Calculated properties

Crystal & Space group & Theory & Volume [A^3/atom] \\
\hline
NiCd2 & Fd-3m & DFT (r2SCAN) & 16.9 \\
Zr5Pd5Cu2Au8 & P2/c & DFT (r2SCAN) & 16.9 \\
Sn4Sb2Te & R-3m & r2SCAN+rVV10 & 29.8 \\
Ta3InC2S2 & P6_3/mmc, No. 194 & DFT (r2SCAN) & 15.5 \\
ordered VGe0.5Si0.5As & P-4m2, No. 115 & revTPSS & 14.4 \\
Ho3PON4 & I4/mcm, No. 140 & DFT (r2SCAN) & 11.6 \\
(As4SeS2)(As4S3)2 & Cm, No. 8 & r2SCAN+rVV10 & 26.1 \\
Ti2TaSn2C2 & R-3m, No. 166 & DFT (r2SCAN) & 15.1 \\
MgHg2Cd2Te5 & I-4m2 & r2SCAN+rVV10 & 34.4 \\
PbLa2O4 & R-3m, No. 166 & r2SCAN+U & 16.9 \\
W3PoTe12O48 & P-1, No. 2 & r2SCANh & 11.7 \\
LaNiGe & P4/nmm, No. 129 & DFT (r2SCAN) & 21.0 \\
Y4Ga3Te & Cmcm & DFT (r2SCAN) & 25.2 \\
SrLaCuSe3 & Pnma & DFT (r2SCAN) & 25.3 \\
NaAl5Ge & P4/nmm, No. 129 & r2SCAN+rVV10 & 17.9 \\
CsYAl2Sb2Te2 & P-3m1 & r2SCAN+rVV10 & 34.2 \\
Mn3Fe3Si2P & P-62m, No. 189 & DFT (r2SCAN) & 11.8 \\
GeCl2 (germanous chloride) & P-3m1, No. 164 & r2SCAN+rVV10 & 25.4 \\
AcNiIrGa2 & P4/nmm, No. 129 & DFT (LDA) & 17.9 \\
PbBe3O4 & P-62c, No. 190 & hybrid DFT (HSE06) & 10.3 \\
SnMo2O8 & P-3m1, No. 164 & hybrid DFT (HSE06) & 17.2 \\
Sc2Ru & I4/mmm, No. 139 & DFT (r2SCAN) & 19.8 \\
LaPd2 & Fd-3m & DFT (r2SCAN) & 20.0 \\
La3NTe & P6_3/mmc, No. 194 & r2SCAN+rVV10 & 25.3 \\
Sr3PbMn4O10 & Pmn2_1, No. 31 & r2SCAN+U & 12.7 \\
Ba3FeSi2O8 & C2/m & DFT (r2SCAN) & 14.4 \\
Cu2CdTiO4 & P2/c, No. 13 & hybrid DFT (HSE06) & 12.9 \\
AuScO2 & R-3m, No. 166 & DFT (r2SCAN) & 13.8 \\
Ti7CuAl4 & Pm, No. 6 & DFT (r2SCAN) & 16.1 \\
Na2TiTaAl4 & P4/mmm, No. 123 & DFT (r2SCAN) & 18.8 \\
La3SnC & Pnma, No. 62 & DFT (r2SCAN) & 28.3 \\
SrBe2As2 & P-3m1, No. 164 & DFT (r2SCAN) & 19.1 \\